According to r2SCAN meta-GGA, Y2Zn17 in R-3m (-1.2% biaxial strain in the (0001) plane) has a density of electronic states g(E) within roughly 0.4 eV on either side of the Fermi level of 0.220 states/eV per atom, a strain energy of 3.406 meV atom⁻¹ and a direction-averaged in-plane stress σ_ip (positive for tension) of -2.696 GPa.